First-principles data

the (01-11) Zr2N surface (P-3m1, #164) was studied in r²SCAN, where its γ_surf equals 1.58 J/m2.

the (011) Hf3PdN surface (Cmcm, #63) was studied in r²SCAN, where its γ_surf equals 2.11 J/m2.

Within r²SCAN, the (10-10) D019 Co3Pt surface (P6_3/mmc, #194) is found to have a γ_surf of 2.09 J/m2.

the (041) Hf4O surface (Cmce, #64) was studied in r²SCAN, where its γ_surf equals 1.99 J/m2.

the (21-30) Zr6FeAl2 surface (P-62m, #189) was studied in r²SCAN, where its γ_surf equals 1.78 J/m2.

Within r²SCAN, the (001) Mg4ZrTi5O16 surface (Cm, #8) (remark: may be polar) is found to have a γ_surf of 1.12 J/m2.

the (110) Fe5Ir surface (Cmmm, #65) was studied in r²SCAN, where its γ_surf equals 2.59 J/m2.

the (101) TmCu2Si2 surface (I4/mmm, #139) was studied in r²SCAN, where its γ_surf equals 1.73 J/m2.